r2SCAN meta-GGA predicts that ordered Ta₀.₅Nb₀.₅WC in #6 has a formation energy of -0.37 eV per atom.